Relaxed structures from a DFT study of these cases:
- H2 adsorbed on a full inhibitor layer of isopropanol (bound by iPrOH → C3H7O* + ½ H2; 3.4 per nm²) on bare Cu(111)
- the reaction C3H7O* + H2 → iPrOH + H* at a full inhibitor layer of isopropanol (bound by iPrOH → C3H7O* + ½ H2; 3.4 per nm²) on bare Cu(111)

They can include metastable forms and reference structures, such as a clean host or a free molecule. Learned potentials proposed many of the starting structures, and made any amorphous part.

A slab (C15Cu108H37O5), relaxed in r2SCAN+rVV10 with the first 54 atoms held:
165
Lattice="13.0813 0 0 -6.5407 11.3288 0 0 0 25" pbc="T T F"
Cu 2.907 0 6
Cu 7.267 0 6
Cu 11.628 0 6
Cu 0.727 1.259 6
Cu 5.087 1.259 6
Cu 9.448 1.259 6
Cu -1.454 2.518 6
Cu 2.907 2.518 6
Cu 7.267 2.518 6
Cu 0.727 3.776 6
Cu 5.087 3.776 6
Cu 9.448 3.776 6
Cu -1.454 5.035 6
Cu 2.907 5.035 6
Cu 7.267 5.035 6
Cu -3.634 6.294 6
Cu 0.727 6.294 6
Cu 5.087 6.294 6
Cu -1.454 7.553 6
Cu 2.907 7.553 6
Cu 7.267 7.553 6
Cu -3.634 8.811 6
Cu 0.727 8.811 6
Cu 5.087 8.811 6
Cu -5.814 10.07 6
Cu -1.453 10.07 6
Cu 2.907 10.07 6
Cu 1.454 0 8.056
Cu 5.814 0 8.056
Cu 10.174 0 8.056
Cu -0.727 1.259 8.056
Cu 3.634 1.259 8.056
Cu 7.994 1.259 8.056
Cu 1.454 2.518 8.056
Cu 5.814 2.518 8.056
Cu 10.174 2.518 8.056
Cu -0.727 3.776 8.056
Cu 3.634 3.776 8.056
Cu 7.994 3.776 8.056
Cu -2.907 5.035 8.056
Cu 1.454 5.035 8.056
Cu 5.814 5.035 8.056
Cu -0.727 6.294 8.056
Cu 3.634 6.294 8.056
Cu 7.994 6.294 8.056
Cu -2.907 7.553 8.056
Cu 1.454 7.553 8.056
Cu 5.814 7.553 8.056
Cu -5.087 8.811 8.056
Cu -0.727 8.811 8.056
Cu 3.634 8.811 8.056
Cu -2.907 10.07 8.056
Cu 1.454 10.07 8.056
Cu 5.814 10.07 8.056
Cu 8.704 0.003 10.138
Cu 2.176 1.247 10.07
Cu 6.529 1.234 10.097
Cu 10.898 1.241 10.126
Cu -0.015 2.524 10.14
Cu 4.363 2.487 10.101
Cu 8.721 2.504 10.091
Cu 2.172 3.771 10.096
Cu 6.542 3.787 10.1
Cu 10.891 3.758 10.09
Cu 0.008 5.022 10.105
Cu 4.333 5.022 10.093
Cu 8.712 5.024 10.142
Cu -2.213 6.285 10.101
Cu 2.165 6.268 10.104
Cu 6.54 6.285 10.09
Cu 0.003 7.519 10.106
Cu 8.708 7.536 10.09
Cu 4.362 7.561 10.107
Cu -2.173 8.816 10.1
Cu 2.169 8.796 10.07
Cu 6.533 8.799 10.14
Cu -4.388 10.057 10.107
Cu -0.013 10.062 10.099
Cu 4.358 10.061 10.094
Cu -2.17 11.312 10.102
Cu 6.527 11.313 10.091
Cu 2.888 0 12.098
Cu 11.614 0.004 12.122
Cu 0.756 1.254 12.099
Cu 2.908 2.483 12.095
Cu 7.233 2.516 12.068
Cu 5.064 3.762 12.116
Cu 9.425 3.79 12.124
Cu -1.461 5.049 12.07
Cu 5.052 6.271 12.087
Cu -1.455 7.545 12.12
Cu 2.889 7.553 12.101
Cu 7.247 7.565 12.124
Cu -3.622 8.814 12.093
Cu 0.728 8.777 12.1
Cu 2.867 10.025 12.097
Cu 9.4 1.182 12.181
Cu 5.042 1.31 12.177
Cu -1.39 2.509 12.182
Cu 0.716 3.718 12.188
Cu 2.963 5.019 12.165
Cu 7.193 4.961 12.194
Cu -3.566 6.308 12.199
Cu 0.687 6.339 12.203
Cu 5.021 8.731 12.196
Cu -1.492 9.991 12.184
Cu -5.739 10.073 12.197
Cu 0.755 11.299 12.183
O 10.157 2.51 13.501
O 1.48 5.019 13.517
O 7.963 6.282 13.508
O 5.794 10.054 13.509
O -0.777 11.322 13.498
H -0.51 1.037 14.788
H 8.042 3.439 14.803
H -2.786 4.835 14.774
H 5.84 7.259 14.767
H -4.953 8.597 14.791
H 3.704 11.082 14.771
C 5.695 0.004 14.928
H 3.603 0.518 14.923
C 10.063 2.698 14.915
H 3.33 3.679 14.918
C 1.634 5.007 14.94
H 3.385 6.254 14.921
C 7.838 6.467 14.922
C 5.681 10.244 14.923
H 0.951 0.077 15.041
H 8.169 1.692 15.046
H 1.764 2.855 15.01
H -1.271 3.948 14.97
H 5.908 5.51 15.014
H -1 6.929 14.974
H 1.86 7.149 15.041
H -3.467 7.675 15.042
H 3.729 9.334 15.027
H -2.611 10.107 15.025
H -0.169 9.304 15.113
H 1.135 10.499 15.125
C 12.979 0.169 15.319
H 6.006 1.007 15.254
C 8.604 2.656 15.325
C 10.764 3.989 15.288
C 6.369 6.46 15.3
C 8.56 7.74 15.32
C 4.214 10.274 15.306
H 10.588 1.86 15.393
C 2.328 3.724 15.36
H 0.625 5.031 15.372
H 8.33 5.614 15.407
C 2.388 6.25 15.372
H 6.154 9.38 15.407
C -2.278 11.093 15.364
C 0.118 10.296 15.472
H -1.006 6.913 15.722
H -0.169 0.349 16.395
H 8.488 2.795 16.403
H 2.422 3.668 16.447
H -2.351 4.167 16.366
H 6.235 6.606 16.374
H 8.489 7.917 16.396
H 4.088 10.428 16.381
H 2.494 6.285 16.46
H -2.369 11.141 16.452
H 0.113 10.289 16.565

A slab (C15Cu108H37O5), relaxed in r2SCAN+rVV10 with the first 54 atoms held:
165
Lattice="13.0813 0 0 -6.5407 11.3288 0 0 0 25" pbc="T T F"
Cu 2.907 0 6
Cu 7.267 0 6
Cu 11.628 0 6
Cu 0.727 1.259 6
Cu 5.087 1.259 6
Cu 9.448 1.259 6
Cu -1.454 2.518 6
Cu 2.907 2.518 6
Cu 7.267 2.518 6
Cu 0.727 3.776 6
Cu 5.087 3.776 6
Cu 9.448 3.776 6
Cu -1.454 5.035 6
Cu 2.907 5.035 6
Cu 7.267 5.035 6
Cu -3.634 6.294 6
Cu 0.727 6.294 6
Cu 5.087 6.294 6
Cu -1.454 7.553 6
Cu 2.907 7.553 6
Cu 7.267 7.553 6
Cu -3.634 8.811 6
Cu 0.727 8.811 6
Cu 5.087 8.811 6
Cu -5.814 10.07 6
Cu -1.453 10.07 6
Cu 2.907 10.07 6
Cu 1.454 0 8.056
Cu 5.814 0 8.056
Cu 10.174 0 8.056
Cu -0.727 1.259 8.056
Cu 3.634 1.259 8.056
Cu 7.994 1.259 8.056
Cu 1.454 2.518 8.056
Cu 5.814 2.518 8.056
Cu 10.174 2.518 8.056
Cu -0.727 3.776 8.056
Cu 3.634 3.776 8.056
Cu 7.994 3.776 8.056
Cu -2.907 5.035 8.056
Cu 1.454 5.035 8.056
Cu 5.814 5.035 8.056
Cu -0.727 6.294 8.056
Cu 3.634 6.294 8.056
Cu 7.994 6.294 8.056
Cu -2.907 7.553 8.056
Cu 1.454 7.553 8.056
Cu 5.814 7.553 8.056
Cu -5.087 8.811 8.056
Cu -0.727 8.811 8.056
Cu 3.634 8.811 8.056
Cu -2.907 10.07 8.056
Cu 1.454 10.07 8.056
Cu 5.814 10.07 8.056
Cu 8.706 0.006 10.129
Cu 2.176 1.247 10.071
Cu 6.538 1.233 10.095
Cu 10.892 1.242 10.127
Cu -0.018 2.522 10.137
Cu 4.356 2.501 10.072
Cu 8.718 2.512 10.095
Cu 2.173 3.765 10.105
Cu 6.542 3.788 10.105
Cu 10.889 3.758 10.091
Cu 0.006 5.021 10.094
Cu 4.337 5.017 10.104
Cu 8.712 5.026 10.144
Cu -2.209 6.289 10.099
Cu 2.171 6.26 10.1
Cu 6.543 6.286 10.091
Cu 0.014 7.534 10.124
Cu 8.711 7.542 10.091
Cu 4.366 7.557 10.103
Cu -2.178 8.814 10.089
Cu 2.158 8.792 10.088
Cu 6.535 8.801 10.141
Cu -4.393 10.064 10.108
Cu -0.009 10.052 10.105
Cu 4.357 10.06 10.088
Cu -2.174 11.303 10.1
Cu 6.527 11.315 10.091
Cu 2.91 0.004 12.124
Cu 11.614 0.01 12.12
Cu 0.762 1.252 12.095
Cu 5.058 1.268 12.112
Cu 2.927 2.47 12.106
Cu 7.215 2.5 12.096
Cu 5.069 3.736 12.129
Cu 9.421 3.794 12.126
Cu -1.462 5.049 12.066
Cu 5.057 6.261 12.089
Cu -1.469 7.544 12.098
Cu 2.901 7.537 12.093
Cu 7.248 7.568 12.121
Cu -3.622 8.828 12.091
Cu 2.89 10.036 12.075
Cu 7.243 0.035 12.183
Cu 9.39 1.186 12.184
Cu -1.396 2.51 12.183
Cu 0.715 3.712 12.177
Cu 2.974 5 12.181
Cu 7.195 4.955 12.197
Cu -3.567 6.313 12.196
Cu 0.689 6.323 12.176
Cu 5.025 8.725 12.193
Cu 0.754 8.763 12.181
Cu -5.737 10.081 12.199
Cu -1.517 10.062 12.184
O 10.144 2.516 13.504
O 1.461 5.024 13.504
O 7.963 6.289 13.506
O -0.013 10.051 13.528
O 5.788 10.055 13.505
H -0.578 1.043 14.773
H 8.026 3.461 14.809
H 10.276 4.841 14.796
H 5.852 7.313 14.757
H -4.92 8.609 14.798
H 3.673 11.063 14.76
C 10.04 2.701 14.919
C 1.511 5.032 14.935
C 7.835 6.482 14.918
C 5.662 10.248 14.917
H 0.907 0.125 15.038
H 5.751 0.747 15.005
H 8.128 1.712 15.037
H -1.292 3.949 14.987
H 5.897 5.561 14.981
H 2.485 6.959 14.954
H -3.452 7.659 15.038
H 3.721 9.312 15.008
C -0.026 10.062 14.957
H 0.91 2.965 15.074
H 2.659 3.219 15.054
H 3.584 5.578 15.056
H 0.379 7.949 15.078
H -1.338 8.37 15.1
H -2.031 10.819 15.121
H 5.283 3.183 15.153
C 12.931 0.19 15.311
C 8.579 2.667 15.323
C 10.744 3.989 15.302
H 0.541 5.414 15.287
C 6.364 6.501 15.284
C 8.578 7.741 15.32
H 0.987 10.343 15.285
C 4.192 10.258 15.293
H 10.559 1.861 15.397
C 1.712 3.614 15.433
H 8.307 5.62 15.408
C 2.617 5.964 15.39
H 6.146 9.395 15.409
C -1.021 11.099 15.437
C -0.349 8.668 15.46
H 5.286 3.222 15.898
H 12.854 0.376 16.385
H 8.464 2.8 16.402
H -2.373 4.155 16.382
H 6.222 6.633 16.36
H -4.567 7.911 16.398
H 4.061 10.406 16.368
H 1.731 3.581 16.526
H 2.63 6.056 16.479
H -1.004 11.186 16.527
H -0.345 8.632 16.552

A slab (C15Cu108H35O5), relaxed in r2SCAN+rVV10 with the first 54 atoms held:
163
Lattice="13.0813 0 0 -6.5407 11.3288 0 0 0 25" pbc="T T F"
Cu 2.907 0 6
Cu 7.267 0 6
Cu 11.628 0 6
Cu 0.727 1.259 6
Cu 5.087 1.259 6
Cu 9.448 1.259 6
Cu -1.454 2.518 6
Cu 2.907 2.518 6
Cu 7.267 2.518 6
Cu 0.727 3.776 6
Cu 5.087 3.776 6
Cu 9.448 3.776 6
Cu -1.454 5.035 6
Cu 2.907 5.035 6
Cu 7.267 5.035 6
Cu -3.634 6.294 6
Cu 0.727 6.294 6
Cu 5.087 6.294 6
Cu -1.454 7.553 6
Cu 2.907 7.553 6
Cu 7.267 7.553 6
Cu -3.634 8.811 6
Cu 0.727 8.811 6
Cu 5.087 8.811 6
Cu -5.814 10.07 6
Cu -1.453 10.07 6
Cu 2.907 10.07 6
Cu 1.454 0 8.056
Cu 5.814 0 8.056
Cu 10.174 0 8.056
Cu -0.727 1.259 8.056
Cu 3.634 1.259 8.056
Cu 7.994 1.259 8.056
Cu 1.454 2.518 8.056
Cu 5.814 2.518 8.056
Cu 10.174 2.518 8.056
Cu -0.727 3.776 8.056
Cu 3.634 3.776 8.056
Cu 7.994 3.776 8.056
Cu -2.907 5.035 8.056
Cu 1.454 5.035 8.056
Cu 5.814 5.035 8.056
Cu -0.727 6.294 8.056
Cu 3.634 6.294 8.056
Cu 7.994 6.294 8.056
Cu -2.907 7.553 8.056
Cu 1.454 7.553 8.056
Cu 5.814 7.553 8.056
Cu -5.087 8.811 8.056
Cu -0.727 8.811 8.056
Cu 3.634 8.811 8.056
Cu -2.907 10.07 8.056
Cu 1.454 10.07 8.056
Cu 5.814 10.07 8.056
Cu 8.703 0.002 10.137
Cu 2.175 1.247 10.071
Cu 6.529 1.233 10.098
Cu 10.899 1.241 10.126
Cu -0.015 2.524 10.142
Cu 4.364 2.485 10.104
Cu 8.722 2.504 10.091
Cu 2.172 3.771 10.099
Cu 6.542 3.787 10.099
Cu 10.891 3.757 10.091
Cu 0.007 5.021 10.102
Cu 4.333 5.021 10.095
Cu 8.713 5.024 10.142
Cu -2.213 6.285 10.101
Cu 2.167 6.267 10.103
Cu 6.54 6.286 10.091
Cu 0.002 7.521 10.101
Cu 8.708 7.536 10.091
Cu 4.363 7.56 10.108
Cu -2.175 8.816 10.098
Cu 2.17 8.796 10.069
Cu 6.534 8.8 10.14
Cu -4.388 10.059 10.107
Cu -0.014 10.062 10.096
Cu 4.358 10.061 10.095
Cu -2.17 11.314 10.103
Cu 6.527 11.314 10.092
Cu 2.89 0 12.101
Cu 11.613 0.004 12.124
Cu 0.758 1.256 12.102
Cu 2.91 2.482 12.099
Cu 7.232 2.513 12.067
Cu 5.065 3.76 12.116
Cu 9.425 3.788 12.126
Cu -1.462 5.049 12.071
Cu 5.052 6.269 12.089
Cu -1.457 7.545 12.116
Cu 2.89 7.553 12.099
Cu 7.247 7.565 12.128
Cu -3.624 8.815 12.091
Cu 0.727 8.779 12.097
Cu 2.866 10.025 12.099
Cu 9.398 1.178 12.178
Cu 5.047 1.302 12.187
Cu -1.391 2.508 12.186
Cu 0.714 3.72 12.189
Cu 2.966 5.017 12.173
Cu 7.193 4.96 12.191
Cu -3.565 6.307 12.198
Cu 0.683 6.344 12.187
Cu 5.023 8.73 12.196
Cu -1.494 9.995 12.175
Cu -5.737 10.075 12.197
Cu 0.752 11.295 12.183
O 10.146 2.501 13.501
O 1.465 5.047 13.505
O 7.967 6.276 13.506
O 5.797 10.054 13.506
O -0.769 11.295 13.517
H -0.573 1.035 14.805
H 8.045 3.504 14.778
H -2.702 4.789 14.821
H 5.872 7.259 14.806
H -4.891 8.567 14.821
H 3.684 10.999 14.803
C 10.027 2.664 14.916
C 1.547 5.093 14.933
C 7.862 6.44 14.923
C 5.693 10.229 14.923
H 0.924 0.124 15.031
H 8.085 1.749 14.974
H 3.199 3.724 15.045
H 5.923 5.506 15.022
H 3.341 6.279 14.959
H 1.844 7.229 14.956
H -3.42 7.615 15.042
H -1.019 9.116 15
H 3.776 9.251 15.036
C -0.801 11.262 14.95
H 4.025 1.217 15.12
H 5.567 2.083 15.077
H 1.61 2.942 15.081
H -1.247 3.814 15.052
H -2.545 10.013 15.06
C 12.952 0.176 15.322
C 8.558 2.682 15.291
C 10.783 3.91 15.335
H 0.517 5.171 15.309
C 6.398 6.446 15.319
C 8.61 7.694 15.333
C 4.23 10.204 15.322
H 0.243 11.235 15.295
H 10.498 1.792 15.387
C 2.178 3.808 15.434
H 8.349 5.574 15.389
C 2.321 6.328 15.354
H 6.202 9.378 15.394
C -1.509 10.003 15.412
C 5.065 1.192 15.462
H -0.19 0.343 16.4
H 8.421 2.798 16.369
H 10.721 4.07 16.414
H 2.369 6.407 16.443
H 6.28 6.575 16.398
H -4.527 7.855 16.412
H 4.113 10.34 16.4
H 2.215 3.786 16.526
H -1.508 9.932 16.503
H 5.076 1.226 16.555

A slab (C12Cu108H29O4), relaxed in r2SCAN+rVV10 with the first 54 atoms held:
153
Lattice="13.0813 0 0 -6.5407 11.3288 0 0 0 25" pbc="T T F"
Cu 2.907 0 6
Cu 7.267 0 6
Cu 11.628 0 6
Cu 0.727 1.259 6
Cu 5.087 1.259 6
Cu 9.448 1.259 6
Cu -1.454 2.518 6
Cu 2.907 2.518 6
Cu 7.267 2.518 6
Cu 0.727 3.776 6
Cu 5.087 3.776 6
Cu 9.448 3.776 6
Cu -1.454 5.035 6
Cu 2.907 5.035 6
Cu 7.267 5.035 6
Cu -3.634 6.294 6
Cu 0.727 6.294 6
Cu 5.087 6.294 6
Cu -1.454 7.553 6
Cu 2.907 7.553 6
Cu 7.267 7.553 6
Cu -3.634 8.811 6
Cu 0.727 8.811 6
Cu 5.087 8.811 6
Cu -5.814 10.07 6
Cu -1.453 10.07 6
Cu 2.907 10.07 6
Cu 1.454 0 8.056
Cu 5.814 0 8.056
Cu 10.174 0 8.056
Cu -0.727 1.259 8.056
Cu 3.634 1.259 8.056
Cu 7.994 1.259 8.056
Cu 1.454 2.518 8.056
Cu 5.814 2.518 8.056
Cu 10.174 2.518 8.056
Cu -0.727 3.776 8.056
Cu 3.634 3.776 8.056
Cu 7.994 3.776 8.056
Cu -2.907 5.035 8.056
Cu 1.454 5.035 8.056
Cu 5.814 5.035 8.056
Cu -0.727 6.294 8.056
Cu 3.634 6.294 8.056
Cu 7.994 6.294 8.056
Cu -2.907 7.553 8.056
Cu 1.454 7.553 8.056
Cu 5.814 7.553 8.056
Cu -5.087 8.811 8.056
Cu -0.727 8.811 8.056
Cu 3.634 8.811 8.056
Cu -2.907 10.07 8.056
Cu 1.454 10.07 8.056
Cu 5.814 10.07 8.056
Cu 8.719 0.004 10.113
Cu 2.18 1.233 10.087
Cu 6.536 1.242 10.077
Cu 10.894 1.245 10.132
Cu -0.019 2.525 10.136
Cu 4.359 2.496 10.078
Cu 8.719 2.509 10.099
Cu 2.175 3.764 10.104
Cu 6.547 3.782 10.109
Cu 10.89 3.764 10.094
Cu 0.009 5.023 10.104
Cu 4.338 5.011 10.103
Cu 8.714 5.029 10.138
Cu -2.208 6.292 10.107
Cu 2.169 6.262 10.105
Cu 6.543 6.286 10.089
Cu 0.008 7.524 10.107
Cu 4.365 7.556 10.107
Cu 8.713 7.555 10.113
Cu -2.191 8.809 10.087
Cu 2.169 8.793 10.076
Cu -4.387 10.062 10.09
Cu -0.011 10.053 10.076
Cu 4.353 10.061 10.099
Cu -2.189 11.309 10.096
Cu 6.532 11.308 10.104
Cu 6.539 8.808 10.154
Cu 11.605 0.012 12.124
Cu 5.084 1.23 12.134
Cu 0.753 1.273 12.092
Cu 2.939 2.463 12.103
Cu 7.211 2.474 12.098
Cu 5.071 3.728 12.125
Cu 9.42 3.795 12.125
Cu -1.462 5.058 12.075
Cu 5.051 6.26 12.089
Cu -1.453 7.579 12.119
Cu 2.881 7.554 12.097
Cu 7.236 7.552 12.132
Cu -3.592 8.845 12.14
Cu 0.708 8.815 12.13
Cu 2.842 10.035 12.104
Cu -1.426 10.065 12.131
Cu 0.686 11.302 12.13
Cu 9.365 1.165 12.185
Cu -1.401 2.517 12.187
Cu 0.717 3.723 12.181
Cu 7.197 4.948 12.186
Cu 2.974 5.003 12.179
Cu -3.558 6.322 12.198
Cu 0.68 6.359 12.184
Cu 5.015 8.723 12.192
Cu -5.727 10.081 12.242
Cu -3.605 11.327 12.175
H -4.239 10.08 13.147
O 10.12 2.488 13.487
O 1.46 5.054 13.491
O 7.968 6.271 13.498
O 5.74 10.055 13.497
H 12.436 1.013 14.821
H 8.016 3.468 14.761
H -2.712 4.759 14.83
H 5.851 7.189 14.819
H 3.622 10.955 14.82
C 9.998 2.635 14.906
C 1.499 5.098 14.923
C 7.847 6.385 14.923
H 1.979 7.199 14.948
H 8.123 8.521 14.938
C 5.64 10.206 14.918
H 0.861 0.117 15.048
H 8.051 1.717 14.991
H 5.916 5.427 14.96
H 3.388 6.123 15.006
H 3.736 9.204 15.024
H 1.366 2.951 15.081
H 3.018 3.585 15.088
H -1.265 3.769 15.054
H -3.462 7.6 15.095
C 12.887 0.155 15.332
C 8.531 2.654 15.285
C 10.765 3.871 15.336
H 0.468 5.267 15.263
C 6.379 6.358 15.301
C 4.18 10.158 15.323
H 10.467 1.755 15.366
C 1.999 3.765 15.444
H 8.339 5.508 15.359
C 2.363 6.264 15.364
C 8.568 7.632 15.392
H 6.161 9.353 15.372
H 12.82 0.311 16.411
H 8.402 2.791 16.361
H 10.703 4.022 16.416
H 6.247 6.438 16.383
H 4.065 10.275 16.403
H 2.002 3.749 16.536
H 2.38 6.346 16.453
H 8.513 7.728 16.479

A slab (C12Cu108H29O4), relaxed in r2SCAN+rVV10 with the first 54 atoms held:
153
Lattice="13.0813 0 0 -6.5407 11.3288 0 0 0 25" pbc="T T F"
Cu 2.907 0 6
Cu 7.267 0 6
Cu 11.628 0 6
Cu 0.727 1.259 6
Cu 5.087 1.259 6
Cu 9.448 1.259 6
Cu -1.454 2.518 6
Cu 2.907 2.518 6
Cu 7.267 2.518 6
Cu 0.727 3.776 6
Cu 5.087 3.776 6
Cu 9.448 3.776 6
Cu -1.454 5.035 6
Cu 2.907 5.035 6
Cu 7.267 5.035 6
Cu -3.634 6.294 6
Cu 0.727 6.294 6
Cu 5.087 6.294 6
Cu -1.454 7.552 6
Cu 2.907 7.552 6
Cu 7.267 7.552 6
Cu -3.634 8.811 6
Cu 0.727 8.811 6
Cu 5.087 8.811 6
Cu -5.814 10.07 6
Cu -1.454 10.07 6
Cu 2.907 10.07 6
Cu 1.454 0 8.056
Cu 5.814 0 8.056
Cu 10.174 0 8.056
Cu -0.727 1.259 8.056
Cu 3.634 1.259 8.056
Cu 7.994 1.259 8.056
Cu 1.454 2.518 8.056
Cu 5.814 2.518 8.056
Cu 10.174 2.518 8.056
Cu -0.727 3.776 8.056
Cu 3.634 3.776 8.056
Cu 7.994 3.776 8.056
Cu -2.907 5.035 8.056
Cu 1.454 5.035 8.056
Cu 5.814 5.035 8.056
Cu -0.727 6.294 8.056
Cu 3.634 6.294 8.056
Cu 7.994 6.294 8.056
Cu -2.907 7.552 8.056
Cu 1.454 7.552 8.056
Cu 5.814 7.552 8.056
Cu -5.087 8.811 8.056
Cu -0.727 8.811 8.056
Cu 3.634 8.811 8.056
Cu -2.907 10.07 8.056
Cu 1.454 10.07 8.056
Cu 5.814 10.07 8.056
Cu 8.718 0.004 10.11
Cu 2.185 1.228 10.097
Cu 6.535 1.243 10.08
Cu 10.891 1.245 10.135
Cu -0.019 2.524 10.139
Cu 4.357 2.498 10.08
Cu 8.717 2.508 10.1
Cu 2.174 3.764 10.104
Cu 6.547 3.784 10.11
Cu 10.89 3.762 10.093
Cu 0.01 5.021 10.103
Cu 4.338 5.013 10.104
Cu 8.714 5.029 10.138
Cu -2.207 6.29 10.106
Cu 2.17 6.264 10.105
Cu 6.545 6.285 10.09
Cu 0.009 7.525 10.107
Cu -4.361 7.559 10.119
Cu 4.364 7.556 10.11
Cu -2.184 8.805 10.072
Cu 2.168 8.795 10.074
Cu 6.533 8.799 10.137
Cu -4.387 10.063 10.11
Cu -0.031 10.054 10.098
Cu 4.352 10.06 10.102
Cu -2.181 11.313 10.083
Cu 6.524 11.316 10.092
Cu 11.598 0.012 12.127
Cu 5.092 1.247 12.127
Cu 0.764 1.254 12.096
Cu 2.937 2.466 12.106
Cu 7.215 2.48 12.102
Cu 5.071 3.734 12.129
Cu 9.422 3.794 12.125
Cu -1.458 5.05 12.074
Cu 5.057 6.266 12.09
Cu -1.441 7.559 12.109
Cu 2.879 7.559 12.098
Cu 7.252 7.571 12.127
Cu -3.594 8.84 12.14
Cu 0.703 8.818 12.126
Cu 2.841 10.037 12.105
Cu 0.681 11.3 12.127
Cu 2.933 0 12.186
Cu 9.357 1.167 12.189
Cu -1.396 2.508 12.189
Cu 0.719 3.714 12.184
Cu 2.977 5.009 12.178
Cu 7.196 4.952 12.19
Cu -3.554 6.318 12.194
Cu 0.691 6.354 12.183
Cu 5.013 8.727 12.196
Cu -5.755 10.082 12.175
Cu -1.451 10.066 12.193
H -2.904 10.072 13.137
O 10.125 2.491 13.489
O 1.462 5.043 13.491
O 7.978 6.28 13.494
O 5.789 10.056 13.493
H 12.481 1.033 14.798
H 8.039 3.51 14.778
H -2.692 4.767 14.827
H 5.877 7.243 14.803
H -4.909 8.579 14.809
H 3.672 10.974 14.808
C 10.009 2.646 14.908
C 1.512 5.085 14.923
C 7.877 6.447 14.913
H 1.986 7.188 14.942
C 5.691 10.226 14.913
H 0.91 0.14 15.013
H 8.048 1.756 14.993
H -1.246 3.771 15.038
H 5.95 5.489 15.013
H 3.398 6.117 14.995
H -3.422 7.654 15.033
H 3.786 9.226 15.034
H 1.386 2.938 15.083
H 3.037 3.576 15.076
C 12.939 0.179 15.309
C 8.543 2.684 15.292
C 10.786 3.878 15.33
H 0.483 5.25 15.27
C 6.414 6.433 15.311
C 8.606 7.713 15.319
C 4.232 10.183 15.32
H 10.472 1.765 15.37
C 2.02 3.754 15.44
H 8.377 5.588 15.377
C 2.375 6.254 15.358
H 6.212 9.379 15.377
H -0.197 0.343 16.388
H 8.421 2.814 16.37
H 10.736 4.03 16.411
H 2.396 6.338 16.447
H 6.297 6.557 16.391
H -4.537 7.873 16.398
H 4.118 10.314 16.399
H 2.031 3.739 16.532
